First-principles data

As at the Ga site near the GaAs(110) interface with HfO$_2$ on top, 7.1 Å into the GaAs from interface 2, the lower (110) face of GaAs against HfO2, at a site bonded to 4 As; TASK (remark: one site in one model; a metastable level in HSE06; the same calculation in HSE06 missed its lab check); transition level above valence band of GaAs (0/-1) 1.50 eV; transition level above valence band of GaAs (-1/-2) 1.42 eV
interstitial O near the Al$_2$O$_3$/Ga-terminated GaAs(001) interface, 8.1 Å into the GaAs from interface 2, the lower cation-terminated (001) face of GaAs against Al2O3, bonded to 1 As + 1 Ga at charge 0, bonded to 4 Ga at charge -2; TASK (remark: one site in one model; one charge is only metastable; the same calculation in HSE06 missed its lab check); transition level above valence band of GaAs (0/-1) 2.17 eV
V_As near the interface of coherently strained Al$_{0.25}$Ga$_{0.75}$As on GaAs(001), 2.1 Å into the Al0.25Ga0.75As from interface 1, at a site bonded to 1 Al + 3 Ga; HISS (remark: one site in one model; a metastable level in HSE06; the same calculation in HSE06 missed its lab check); transition level above valence band of GaAs (+3/+2) 0.21 eV; transition level above valence band of GaAs (+2/+1) 0.00 eV; transition level above valence band of GaAs (+1/0) 0.95 eV